Calculated properties

SrZn11Ga in C2/m by r2SCAN => ε′(633 nm) -25, Im(ε) at 633 nm 37
AgCoSe2 in No. 11 by r2SCAN => ε′(633 nm) 12, Im(ε) at 633 nm 15
LaRhGeO in No. 129 by r2SCAN => ε′(633 nm) 7.4, Im(ε) at 633 nm 16
Ta5Ge in Cmmm by r2SCAN => ε′(633 nm) 0.44, Im(ε) at 633 nm 28